Computed values

When Zr2SSeTe2 (#156) is calculated with LDA, the average DOS within approximately ±0.4 eV of the Fermi level is 0.322 states/eV per atom.
When Er2SbSe (#166) is calculated with PET-OMat-S (machine-learned potential), the cell volume per atom is 26.2 Å³/atom.